Compound & Case & Functional & Remark & Result \\
\hline
a-InGaO (In:Ga = 1:5) & O atom (of a hydroxyl; neighbours Ga at 1.87 Å (which has 5 O), In at 2.19 Å (6 O); H at 1.040 Å; 1.04 Å from the defect) at interstitial H (charge +1; as a hydroxyl; nearest metals Ga at 2.3 Å, Ga at 2.5 Å, In at 2.5 Å, Ga at 2.6 Å and Ga at 3.0 Å) & r²SCAN with a full core hole & such values missed their lab check; a learned potential made the glass & chemical shift of the O K absorption edge onset vs. the same atom with the defect absent 0.51 eV; O K-edge XAS centroid shift vs. the same atom in the defect-free structure 1.13 eV \\
amorphous In-Ga-Zn oxide (In:Ga:Zn = 2:1:3) & O atom (of a hydroxyl; neighbours Zn at 2.07 Å (which has 5 O), In at 2.23 Å (6 O), In at 2.30 Å (6 O); H at 0.986 Å; 0.99 Å from the defect) at interstitial H (charge +1; as a hydroxyl; nearest metals In at 2.3 Å, Zn at 2.5 Å, In at 2.6 Å, Zn at 3.0 Å and In at 3.1 Å) & r²SCAN with a full core hole & such values missed their lab check; a learned potential made the glass & chemical shift of the O K absorption edge onset vs. the same atom with the defect absent 1.94 eV; O K-edge XAS centroid shift vs. the same atom in the defect-free structure 1.09 eV \\
In-Ga-Zn oxide (amorphous, 2:1:2 metal atomic ratio) & O atom (neighbours Ga at 1.82 Å (which has 4 O), Zn at 2.01 Å (4 O), In at 2.28 Å (5 O), In at 2.46 Å (6 O); 3.28 Å from the defect) at an O vacancy (charge +2; the missing O was bonded to 3 In; nearest metals In at 2.3 Å, In at 2.4 Å, In at 2.5 Å, Zn at 3.2 Å and In at 3.4 Å) & r²SCAN with half a core hole & such values missed their lab check; a learned potential made the glass; includes a lasting rearrangement of the glass & chemical shift of the O K absorption edge onset vs. the same atom with the defect absent 0.05 eV; O K-edge XAS centroid shift vs. the same atom in the defect-free structure -0.29 eV \\
amorphous In-Ga oxide (In:Ga = 2:1) & O atom (of a hydroxyl; neighbours Ga at 1.91 Å (which has 5 O), Ga at 2.08 Å (5 O), In at 2.52 Å (6 O); H at 0.978 Å; 0.98 Å from the defect) at interstitial H (charge +1; as a hydroxyl; nearest metals Ga at 2.4 Å, In at 2.4 Å, Ga at 2.6 Å, Ga at 2.6 Å and In at 2.8 Å) & r²SCAN with half a core hole & such values missed their lab check; a learned potential made the glass; includes a lasting rearrangement of the glass & chemical shift of the O K absorption edge onset vs. the same atom with the defect absent 1.77 eV; O K-edge XAS centroid shift vs. the same atom in the defect-free structure 1.40 eV \\
In-Ga-Zn oxide (amorphous, 4:1:1 metal atomic ratio) & O atom (neighbours In at 2.07 Å (which has 5 O), In at 2.14 Å (4 O), In at 2.20 Å (6 O); 2.36 Å from the defect) at an O vacancy (charge +2; the missing O was bonded to 4 In; nearest metals In at 2.2 Å, In at 2.5 Å, In at 2.5 Å, In at 2.6 Å and In at 3.1 Å) & r²SCAN with a full core hole & such values missed their lab check; a learned potential made the glass & chemical shift of the O K absorption edge onset vs. the same atom with the defect absent -0.20 eV; O K-edge XAS centroid shift vs. the same atom in the defect-free structure 0.16 eV \\
In-Ga-Zn oxide (amorphous, 1:3:6 metal atomic ratio) & O atom (neighbours Ga at 1.92 Å (which has 4 O), Ga at 2.00 Å (4 O), Zn at 2.06 Å (4 O), Zn at 2.26 Å (4 O); 2.39 Å from the defect) at an O vacancy (charge +2; the missing O was bonded to 1 Ga and 3 Zn; nearest metals Ga at 2.0 Å, Zn at 2.1 Å, Zn at 2.7 Å, Zn at 2.8 Å and Ga at 3.4 Å) & r²SCAN with half a core hole & such values missed their lab check; a learned potential made the glass & chemical shift of the O K absorption edge onset vs. the same atom with the defect absent 0.28 eV; O K-edge XAS centroid shift vs. the same atom in the defect-free structure -0.33 eV \\
a-InGaO (In:Ga = 1:2) & O atom (neighbours Ga at 1.90 Å (which has 4 O), Ga at 2.02 Å (5 O), In at 2.04 Å (4 O); 3.97 Å from the defect) at an O vacancy (charge +2; the missing O was bonded to 3 Ga; nearest metals Ga at 2.1 Å, Ga at 2.4 Å, Ga at 2.5 Å, In at 3.2 Å and Ga at 3.3 Å) & r²SCAN with a full core hole & such values missed their lab check; a learned potential made the glass & chemical shift of the O K absorption edge onset vs. the same atom with the defect absent -0.27 eV; O K-edge XAS centroid shift vs. the same atom in the defect-free structure -0.09 eV \\
a-GaZnO (Ga:Zn = 5:1) & hydroxyl's O at interstitial H (charge +1) & r²SCAN with a full core hole & such values missed their lab check; a learned potential made the glass; some sites include a lasting rearrangement of the glass & averaged shift in the absorption threshold energy of the O K edge relative to the same atom without the defect, 24 sites bonded to 2 Ga 1.86 eV; O K-edge XAS onset shift vs. the same atom without the defect (mean of the 3 sites with 2 Ga and 1 Zn nearest neighbors) 1.49 eV; O K-edge XAS onset shift vs. the same atom without the defect (mean of the 4 sites with 1 Ga and 1 Zn nearest neighbors) 1.59 eV; O K-edge absorption centroid shift relative to the same atom without the defect, averaged over 33 sites 0.98 eV; O K-edge XANES centroid shift vs. the same atom without the defect (min of 33 sites) 0.34 eV; maximum signed shift among 33 sites of the O K-edge NEXAFS centroid from that of the same atom in the defect-free cell 1.77 eV \\
amorphous In-Zn oxide (In:Zn = 1:1) & O atom (of a hydroxyl; neighbours Zn at 1.98 Å (which has 4 O), In at 2.15 Å (5 O), Zn at 2.20 Å (4 O); H at 1.004 Å; 1.0 Å from the defect) at interstitial H (charge +1; as a hydroxyl; nearest metals Zn at 2.5 Å, Zn at 2.5 Å, In at 2.6 Å, Zn at 2.9 Å and Zn at 2.9 Å) & r²SCAN with half a core hole & such values missed their lab check; a learned potential made the glass & chemical shift of the O K absorption edge onset vs. the same atom with the defect absent 2.11 eV; O K-edge XAS centroid shift vs. the same atom in the defect-free structure 1.40 eV \\
a-GaZnO (Ga:Zn = 1:2) & O atom (neighbours Ga at 1.83 Å (which has 4 O), Ga at 1.84 Å (4 O), Zn at 2.13 Å (4 O); 3.5 Å from the defect) at an O vacancy (charge +2; the missing O was bonded to 1 Ga and 2 Zn; nearest metals Ga at 1.9 Å, Zn at 2.6 Å, Zn at 3.0 Å, Ga at 3.0 Å and Zn at 3.6 Å) & r²SCAN with half a core hole & such values missed their lab check; a learned potential made the glass & chemical shift of the O K absorption edge onset vs. the same atom with the defect absent -0.64 eV; O K-edge XAS centroid shift vs. the same atom in the defect-free structure -0.04 eV \\
amorphous In-Zn oxide (In:Zn = 5:1) & O atom (neighbours Zn at 1.86 Å (which has 4 O), In at 2.03 Å (5 O), In at 2.12 Å (5 O); 2.11 Å from the defect) at an O vacancy (charge +2; the missing O was bonded to 3 In; nearest metals In at 2.1 Å, In at 2.1 Å, In at 2.7 Å, Zn at 3.0 Å and In at 3.8 Å) & r²SCAN with a full core hole & such values missed their lab check; a learned potential made the glass & chemical shift of the O K absorption edge onset vs. the same atom with the defect absent -0.16 eV; O K-edge XAS centroid shift vs. the same atom in the defect-free structure -0.13 eV \\
a-GaZnO (Ga:Zn = 1:1) & O atom (neighbours Ga at 1.87 Å (which has 5 O), Zn at 1.93 Å (4 O), Zn at 2.00 Å (3 O); 3.2 Å from the defect) at an O vacancy (charge 0; the missing O was bonded to 1 Ga and 3 Zn; nearest metals Zn at 1.6 Å, Zn at 1.6 Å, Zn at 1.9 Å, Ga at 2.2 Å and Ga at 3.2 Å) & r²SCAN with half a core hole & such values missed their lab check; a learned potential made the glass & chemical shift of the O K absorption edge onset vs. the same atom with the defect absent -0.53 eV; O K-edge XAS centroid shift vs. the same atom in the defect-free structure 0.08 eV \\